Calculated properties

Task: estimate the LAK result for a neutral rhodium-on-aluminum antisite defect (Rh_Al) in Al1 B2 Rh5 Sc2 (#127) (40-atom supercell).
Answer: calculated HOMO-LUMO energy gap ΔEHL 0.000 eV

Task: estimate the vdW-DF-cx result for a neutral Ta interstitial in TaTe3 (P21/m) (32-atom cell).
Answer: calculated HOMO-LUMO energy gap ΔEHL 0.000 eV

Q: What does mBJ give for an iridium dopant on a silicon site (Ir_Si) in beta-cristobalite silica (#122) (with 25% iridium)?
A: The calculated HOMO-LUMO energy gap ΔEHL is 1.927 eV.

Q: What does LDA give for a manganese dopant on an indium site (Mn_In) in beta-indium monoselenide (site fraction 1/16)?
A: The calculated HOMO-LUMO energy gap ΔEHL is 0.000 eV.

Task: estimate the rVV10 result for W4Sn2TeS7Se4 (P1) (far pair) (remark: doubtful: the cells may differ in a second way, such as a distortion that only some of them made, so their differences needn't come from the stated change).
Answer: calculated HOMO-LUMO energy gap ΔEHL 0.000 eV

Task: estimate the BEEF-vdW result for a niobium dopant on an arsenic site (Nb_As) in tantalum arsenide (#109) (site fraction 1/18).
Answer: calculated HOMO-LUMO energy gap ΔEHL 0.000 eV

Task: estimate the rVV10 result for a gallium dopant on an aluminum site (Ga_Al) (site 2 of 3) in Al3 In3 N5 P1 (#8) (site fraction 1/9).
Answer: calculated HOMO-LUMO energy gap ΔEHL 0.000 eV

Q: What does HSE12s give for Cd1 Hg5 Te6 (#156)?
A: The calculated HOMO-LUMO energy gap ΔEHL is 0.169 eV.

Task: estimate the PBEsol result for an antimony dopant on a lead site (Sb_Pb) in alpha-lead dioxide (#60) (site fraction 1/8).
Answer: calculated HOMO-LUMO energy gap ΔEHL 0.000 eV

Q: What does r²SCAN give for neutral interstitial gallium (Ga_i) in Al1 Ga3 N1 P3 (#156) (32-atom supercell)?
A: The calculated HOMO-LUMO energy gap ΔEHL is 0.000 eV.

Q: What does r2SCAN+D4 give for In3Ga5TeSe7 (P3m1)?
A: The calculated HOMO-LUMO energy gap ΔEHL is 0.153 eV.

Q: What does PBEsol give for an iodine dopant on a tellurium site (I_Te) in mercury telluride (#216) (with 6.25% iodine)?
A: The calculated HOMO-LUMO energy gap ΔEHL is 0.000 eV.

Q: What does MN15 give for Cu1 F4 Sr1 (#140)?
A: The calculated HOMO-LUMO energy gap ΔEHL is 6.783 eV and the maximum local spin moment is 0.789 μ_B.

Q: What does r2SCAN+rVV10 give for an antimony dopant on a selenium site (Sb_Se) (site 1 of 2) in Mo2 Se2 Te4 V1 (#156) (site fraction 1/8)?
A: The calculated HOMO-LUMO energy gap ΔEHL is 0.043 eV.

Q: What does LDA give for a neutral vacancy on the tin sublattice (V_Sn) (site 1 of 2) in Ag1 Sc1 Se4 Sn2 (#10) (32-atom supercell)?
A: The calculated HOMO-LUMO energy gap ΔEHL is 0.000 eV.

Task: estimate the MS1 result for Br substituting for Se in a sheet of Sn2Te2Se (1 in 7).
Answer: calculated HOMO-LUMO energy gap ΔEHL 0.000 eV

Task: estimate the PBEsol result for Ir substituting for Bi in MgBi2O6 (P42/mnm) (1 in 8).
Answer: calculated HOMO-LUMO energy gap ΔEHL 0.000 eV

Q: What does RS-DDH give for neutral hydrogen at an interstitial site (H_i) in F5 Mn1 Rb2 (#123) (32-atom supercell)?
A: The calculated HOMO-LUMO energy gap ΔEHL is 1.026 eV, the total magnetization of the cell is 1 μ_B and the maximum local spin moment is 4.226 μ_B.

Q: What does PBEsol give for a neutral Si-on-Ge antisite in Sn2GeSi (I-42d) (32-atom cell)?
A: The calculated HOMO-LUMO energy gap ΔEHL is 0.000 eV.

Q: What does HSE06 give for a bismuth dopant on a selenium site (Bi_Se) in Ba3 In2 O5 Se1 (#123) (site fraction 1/4)?
A: The calculated HOMO-LUMO energy gap ΔEHL is 0.000 eV, the total magnetization of the cell is 1 μ_B and the maximum local spin moment is 0.585 μ_B.

Task: estimate the HSE06 result for a lithium dopant on a tungsten site (Li_W) in hexagonal tungsten disilicide (site fraction 1/9).
Answer: calculated HOMO-LUMO energy gap ΔEHL 0.000 eV

Q: What does HSE06 give for a silver dopant on a calcium site (Ag_Ca) in cubic pyrochlore calcium pyroniobate (site fraction 1/8)?
A: The calculated HOMO-LUMO energy gap ΔEHL is 1.775 eV, the total magnetization of the cell is 1 μ_B and the maximum local spin moment is 0.448 μ_B.

Q: What does HSE12s give for a neutral Al vacancy (site 1 of 3) in Ga3Al3N2P4 (Pm) (24-atom cell) (remark: doubtful: the moment doesn't fit the electron count, so bands are partly filled on this k-mesh)?
A: The calculated HOMO-LUMO energy gap ΔEHL is 0.000 eV, the total magnetization of the cell is 1.998 μ_B and the maximum local spin moment is 0.344 μ_B.

Q: What does DSH give for a phosphorus dopant on a sulfur site (P_S) (3-fold site) in H2 Na1 O4 S2 (#5) (site fraction 1/8)?
A: The calculated HOMO-LUMO energy gap ΔEHL is 3.893 eV, the total magnetization of the cell is 1 μ_B and the maximum local spin moment is 0.307 μ_B.